Calculations on CuAl3TeS4 in P1 with HSE06 hybrid DFT yield a calculated min. direct gap of 3.35 eV and a calculated fundamental gap including spin–orbit effects of 3.17 eV. With GGA-PBEsol, we obtain for Zr7Pb3C4H4 in R-3m an enthalpy of formation of -0.8 eV/atom. With r2SCAN meta-GGA, we obtain for AlRuLa in Pnma a calculated energy band gap of 0.0 eV. Calculations on CdMgAgRbSe₄ in P3m1 (treated as non-magnetic) with r2SCAN meta-GGA yield a volume per atom of 28 Å^3/atom. Calculations on the (001) face of Rh₄CsGe₃ in P4/mmm with GGA-PBEsol yield an E_surf of 0.3 J m-2. Calculations on a neutral oxygen-site vacancy in Nb₃TaLi₄O₁₂ in R3 (oxygen chemical potential at its upper limit) with HSE06 hybrid DFT yield a defect formation enthalpy ΔHf of 6.1 eV. Calculations on Ca₅TlGe₉O₂₄ in P1 with HSE06 hybrid DFT yield a volume per atom of 12 Å^3/atom. Calculations on chalcostibite CuSbS2 in Pnma (scheme: MBD-FI, parts: layers) with HSE06 without dispersion (on r²SCAN+D4's structures) yield an exfoliation energy per unit area from dispersion-uncorrected HSE06 of 24.5 meV/Å². With r2SCAN meta-GGA, we obtain for TaBa₂P₃ in Cmcm a density of 5.56 g/cm3, an energy relative to competing phases of 15 meV per atom and a crystal binding energy relative to isolated atoms of 4.85 eV/atom. Calculations on the (110) face of HfPb₂O₆ in Pbcn with r2SCAN meta-GGA yield an E_surf of 1.2 J m-2. Calculations on the (116) surface of Ag2MgGeTe4 in I-42m with r²SCAN+rVV10 (remark: perhaps lowered by a distortion) yield an E_surf of 0.5 J m-2. With GGA-PBEsol, we obtain for the (101) face of Ta₂Th₂C₃ in C2/m an E_surf of 1.7 J m-2. With r2SCAN meta-GGA, we obtain for CaSrBN₂Cl in P2₁/m a calculated energy band gap of 3.1 eV. Calculations on the (10-10) surface of C40 TaSi2 in P6422 with r2SCAN meta-GGA yield an E_surf of 2.4 J m-2. Calculations on WCu₂Te₄ in I4̄2m with r2SCAN meta-GGA yield a density of 6.65 g/cm3, an energy relative to competing phases of 12 meV per atom and a crystal binding energy relative to isolated atoms of 3.64 eV/atom. Calculations on the (100) face of Zr₃Hf₄PbO₁₆ in P1 with r2SCAN meta-GGA (remark: may be polar) yield an E_surf of 1.4 J m-2. Calculations on Ga₂Sc₂MgO₇ in P6₃mc with r2SCAN meta-GGA yield a bulk modulus K of 185 GPa. With r2SCAN meta-GGA, we obtain for NbKN₂ in Pbca a bulk modulus K of 52 GPa. With r2SCAN meta-GGA, we obtain for TiSiS in P4/nmm a rigidity modulus of 99 GPa and an elastic modulus (E) of 239 GPa. Calculations on the (101̄0) face of Co₄SiSb₂ in P6₃/mmc with r2SCAN meta-GGA yield a work function of 4.9 eV. With r²SCAN+D4, we obtain for Ta₅SeS₂ in P4/nmm an enthalpy of formation of -0.7 eV/atom. Calculations on the (001) face of Mo₃Gd₂O₁₂ in Pba2 with r2SCAN meta-GGA yield an E_ads(H) on an anion of 0.58 eV. Calculations on Ir₈Ca₃Ge₄As₄ in P4/mmm with GGA-PBEsol yield a density of 10.54 g/cm3, an energy relative to competing phases of 89 meV per atom and a density of states at the Fermi level of 0.36 per eV per atom. Calculations on TaCo₂Te₂ in P2₁/m with r2SCAN meta-GGA yield a density of 8.79 g/cm3, an energy relative to competing phases of 77 meV per atom, a crystal binding energy relative to isolated atoms of 4.63 eV/atom and a density of states at the Fermi level of 0.47 per eV per atom.